DFT results

crystal & space group & system & theory & remark & result \\
\hline
Si2GeSn & P3m1 & -3% biaxial strain in the (0001) plane & PET-OMAD-S (machine-learned potential) & - & lowest optical phonon at the zone centre (negative if imaginary) 51.10 cm⁻¹ \\
PtNiRu2 & No. 12 & - & PET-OMat-S (machine-learned potential) & - & lowest optical phonon at the zone centre (negative if imaginary) 110.8 cm⁻¹ \\
ordered Cd0.625Mg0.375Te & No. 8 & - & PET-OMAD-S (machine-learned potential) & - & lowest optical phonon at the zone centre (negative if imaginary) 22.42 cm⁻¹ \\
InScSTe2 & - & sheet, -1% biaxial strain in its plane & LDA & - & lowest optical phonon at the zone centre (negative if imaginary) 27.65 cm⁻¹ \\
TaTi2VSi4 & No. 25 & - & PET-OMAD-S (machine-learned potential) & doubtful: it relaxed to a cell whose proportions differ from the given one's by over 8% & lowest optical phonon at the zone centre (negative if imaginary) 116.8 cm⁻¹ \\
NbAs & I41md & - & optB86b-vdW & - & lowest optical phonon at the zone centre (negative if imaginary) 143.8 cm⁻¹ \\
ordered InP0.5As0.5 & No. 115 & (100)-plane biaxial strain: -1% & PET-OMat-S (machine-learned potential) & - & lowest optical phonon at the zone centre (negative if imaginary) 58.28 cm⁻¹ \\
SnNbGe2 & No. 115 & - & RPBE & - & lowest optical phonon at the zone centre (negative if imaginary) 40.60 cm⁻¹ \\
Fe2CoNi & R-3m & - & MEAM (force field) & - & lowest optical phonon at the zone centre (negative if imaginary) 98.62 cm⁻¹ \\
ordered Mg0.5Zn0.5O & No. 8 & (001)-plane biaxial strain: +0.75% & PBEsol & - & lowest optical phonon at the zone centre (negative if imaginary) 106.0 cm⁻¹; mean electronic relative permittivity 3.756; long-wavelength refractive index (mean over directions) 1.938 \\
Na2SnWO6 & No. 148 & - & PET-OMat-S (machine-learned potential) & - & lowest optical phonon at the zone centre (negative if imaginary) 72.83 cm⁻¹ \\
Cd2MgZnS4 & No. 17 & - & MACE-MPA-0 (machine-learned potential) & - & lowest optical phonon at the zone centre (negative if imaginary) 49.04 cm⁻¹ \\
SnPbSSe & No. 160 & - & r2SCAN & - & lowest optical phonon at the zone centre (negative if imaginary) -37.61 cm⁻¹ \\
Sr2ZrTiO6 & Fm-3m & - & PBE & - & lowest optical phonon at the zone centre (negative if imaginary) -132.7 cm⁻¹ \\
TiNb2CN2 & P-6m2 & - & PET-OMat-S (machine-learned potential) & - & lowest optical phonon at the zone centre (negative if imaginary) 144.9 cm⁻¹ \\
InGaAlSb3 & No. 44 & (100)-plane biaxial strain: +1% & PET-OMat-S (machine-learned potential) & - & lowest optical phonon at the zone centre (negative if imaginary) 43.78 cm⁻¹ \\
Ga3V3N8 & No. 174 & - & SevenNet-0 (machine-learned potential) & - & lowest optical phonon at the zone centre (negative if imaginary) -68.83 cm⁻¹ \\
wurtzite InAs & P63mc & +1% biaxial strain in the (0001) plane & PBE & - & lowest optical phonon at the zone centre (negative if imaginary) 39.99 cm⁻¹ \\
ordered Ge0.375Si0.625 & No. 38 & (001)-plane biaxial strain: +4.5% & LDA & - & lowest optical phonon at the zone centre (negative if imaginary) 83.00 cm⁻¹ \\
InAu2Sb3 & No. 44 & - & PET-MAD-S 1.6 (machine-learned potential) & - & lowest optical phonon at the zone centre (negative if imaginary) 27.17 cm⁻¹ \\
Y2AlN3 & No. 164 & pressure: 3 GPa & SevenNet-l3i5 (machine-learned potential) & - & lowest optical phonon at the zone centre (negative if imaginary) 118.6 cm⁻¹ \\
W3Al & No. 223 & - & PET-OMat-S (machine-learned potential) & - & lowest optical phonon at the zone centre (negative if imaginary) 113.4 cm⁻¹ \\
PbZnZr2O6 & P4/mmm & - & MACE-MPA-0 (machine-learned potential) & - & lowest optical phonon at the zone centre (negative if imaginary) -241.1 cm⁻¹ \\
Ni2In3 & No. 164 & (0001)-plane biaxial strain: -1% & PBE & - & lowest optical phonon at the zone centre (negative if imaginary) 107.3 cm⁻¹ \\